| formula | symmetry | case | experimental value | method | result |
|---|---|---|---|---|---|
| monoclinic cesium tungsten sulfide Cs4WS5 | P21/m, monoclinic | - | - | HSE06 | calculated smallest direct gap 1.32 eV; calculated E_gap with SO coupling 1.25 eV |
| Ba2LaF7 | Immm | - | - | PBE0 | calculated smallest direct gap 9.16 eV; D_calc 5.43 g/cm3; formation energy ΔE_cp relative to the most competing phases 32 meV per atom |
| orthorhombic silicon(IV) bromide (SiBr4) | Pbcn, orthorhombic | - | - | HSE06 | calculated smallest direct gap 5.44 eV |
| LiZn2ScS4 | P3m1 | - | - | HSE06 | calculated smallest direct gap 3.52 eV |
| orthorhombic Fe4O9PbTe | Pmc21, orthorhombic | - | - | r2SCAN | calculated smallest direct gap 1.65 eV |
| tetragonal germanium(IV) oxide (GeO2) | I41/amd, tetragonal | - | GeO2 (rutile, P42/mnm): band gap 4.6 eV | r2SCAN | calculated smallest direct gap 3.90 eV |
| Cu2VO5 | C2/m | - | - | r2SCAN | calculated smallest direct gap 0.41 eV |
| rhombohedral scandium rhodium oxide Sc3RhO6 | R3, rhombohedral | - | - | HSE06 | calculated smallest direct gap 3.86 eV; calculated E_gap with SO coupling 3.81 eV |
| 2H-BaMnO3 | P63/mmc | - | - | HSE06 | calculated smallest direct gap 3.92 eV; calculated E_gap with SO coupling 3.91 eV |
| orthorhombic yttrium tungsten oxide YWO4 | Cmmm, orthorhombic | - | - | r²SCAN+U | calculated smallest direct gap 2.47 eV |
| orthorhombic Cl9Mn5Te | P21212, orthorhombic | - | - | HSE06 | calculated smallest direct gap 1.81 eV |
| monoclinic NiO6SiY2 | C2/c, monoclinic | - | - | r²SCAN+U | calculated smallest direct gap 2.02 eV |
| BaRuF6 | R-3 | - | - | HSE06 | calculated smallest direct gap 2.48 eV |
| tetragonal HN3Sr2 | I41md, tetragonal | - | - | HSE06 | calculated smallest direct gap 1.50 eV |
| Cd2TeSe | Pmc21 | - | - | HSE06 | calculated smallest direct gap 1.44 eV |
| monoclinic calcium ruthenium oxide Ca2RuO5 | P21/c, monoclinic | - | - | r2SCAN | calculated smallest direct gap 0.43 eV |
| CdGeN2 | Pna21 | - | - | HSE06 | calculated smallest direct gap 2.26 eV |
| tetragonal thorium ditelluride (ThTe2) | P4212, tetragonal | - | - | HSE06 | calculated smallest direct gap 1.43 eV |
| monoclinic diboron trioxide (B2O3) | Cc, monoclinic | - | - | HSE06 | calculated smallest direct gap 10.29 eV |
| trigonal B2OS2 | P-3m1, trigonal | spin-restricted | - | r²SCAN+rVV10 | calculated smallest direct gap 4.29 eV |
| cubic manganese tungsten oxide Mn3WO6 | Pa-3, cubic | - | - | r²SCAN+U | calculated smallest direct gap 1.71 eV |
| triclinic C26H26O2N10S14 | P-1, triclinic | - | - | HSE06+D3 | calculated smallest direct gap 0.33 eV; D_calc 1.60 g/cm3; formation energy ΔE_cp relative to the most competing phases 292 meV per atom |
| thortveitite-type Sc2Ge2O7 | C2/m | - | - | r2SCAN | calculated smallest direct gap 5.17 eV |
| orthorhombic HfN2OTi | Ibca, orthorhombic | - | - | r²SCANh | calculated smallest direct gap 2.30 eV; calculated E_gap with SO coupling 2.29 eV; D_calc 7.81 g/cm3; formation energy ΔE_cp relative to the most competing phases 139 meV per atom |
| rhombohedral silver indium disulfide (AgInS2) | R-3m, rhombohedral | - | AgInS2 (chalcopyrite, I-42d): density 4.97 g/cm³; AgInS2 (tetragonal chalcopyrite, I-42d): band gap 1.87 eV | HSEsol | calculated smallest direct gap 0.81 eV; D_calc 6.18 g/cm3; formation energy ΔE_cp relative to the most competing phases 64 meV per atom |
| tetragonal B48Ca7F12Li10Rb2 | P4/mmm, tetragonal | - | - | HSE06 | calculated smallest direct gap 0.40 eV |
| triplite lithium iron sulfate fluoride | - | - | - | r²SCAN+U | calculated smallest direct gap 3.68 eV |
| monoclinic hafnium titanium oxide HfTi3O5 | Cc, monoclinic | - | - | r²SCAN+U | calculated smallest direct gap 1.11 eV |
| monoclinic yttrium bismuth iridium selenide YBiIrSe5 | C2/m, monoclinic | - | - | r²SCAN+rVV10 | calculated smallest direct gap 0.95 eV |
| orthorhombic AgB2Fe2Ni3O10 | Pbam, orthorhombic | - | - | r²SCAN+U | calculated smallest direct gap 0.64 eV |
| monoclinic NaO5PRu | C2/c, monoclinic | - | - | r2SCAN | calculated smallest direct gap 0.59 eV |
| monoclinic magnesium iron oxide MgFe4O7 | C2/c, monoclinic | - | - | HSE06 | calculated smallest direct gap 4.06 eV; D_calc 3.89 g/cm3; formation energy ΔE_cp relative to the most competing phases 55 meV per atom |